CsTlTeSe4 [Cm] by GGA-PBEsol -> elastic Debye temperature 127.3 K
AlAsCdTe [R3m] by GGA-PBEsol -> elastic Debye temperature 235.2 K
AlNbW [Imma] by GGA-PBEsol -> elastic Debye temperature 383.5 K
HfPb2GeO8 [Cmm2] by GGA-PBEsol -> elastic Debye temperature 420.9 K